Simulation summary

1. gas-phase dissociative electron attachment e⁻ + SiF3(OEt) → SiF2(OEt)⁻ + F: CCSD(T)//ωB97X-D3(BJ) (remark: not checked against measurements) thermochemical reaction threshold ΔE(0 K) 5.06 eV
2. gas-phase dissociative electron attachment e⁻ + SbMe2(NHMe) → SbMe2⁻ + NHMe: ωB97M-V//ωB97X-D3(BJ) (remark: not checked against measurements) thermochemical reaction threshold ΔE(0 K) 1.64 eV